First-principles data

Q: What does r2SCAN meta-GGA give for CuPaCl6 [P1] (no spin)?
A: The ρ_calc is 3.60 g/cm3 and the cohesive energy (E_coh) is 4.01 eV atom⁻¹.